Computed values

compound; space group; system; lab value; functional; result
GeSiN2O; P21, No. 4; (100) face, thickness t = 14.5 Å; -; PBE; E_surf 1.6 J/m2
PdCoO2 delafossite; -; Al replacing Co (Al_{Co}), substituted fraction x = 1/7; -; PBE; "cell length a 2.861 Å; cell parameter along the c axis 17.87 Å; mean dopant–neighbour distance over the 6 closest atoms 1.902 Å; relative variation of the volume per atom 0.108 %"
layered LiCoO2; R-3m; (11-20) surface, 7.1 Å film; LiCoO2 (R-3m): work function = 4.36 eV (p-type); LDA; work function Φ 4.2 eV
BiAsN2F2; C2/c, No. 15; -; -; PBE+D3(BJ); "cell length a 7.387 Å; b-axis length 12.16 Å; cell parameter along the c axis 5.261 Å; ρ 6.195 g cm⁻³; avg. NN distance r_NN 1.834 Å; β (conventional cell) 127.5 deg"
ZrSn2S6; C2/m; -; -; LDA; mean atomic volume 21 A^3/atom
TlGaTe2; I4/mcm; (100) surface, 4.2 Å film; -; HSE06@PBE; CBM depth below vacuum 4.3 eV
silica; Cc, No. 9; (010) face, thickness t = 4.3 Å; SiO2 (amorphous): ionisation energy = 9.4 eV; LDA; valence band maximum below the vacuum level 8.6 eV
AlN; F-43m; (110) surface, 7.8 Å film; AlN (P63mc): electron affinity = 1.9 eV; RPBE; CBM depth below vacuum 3.1 eV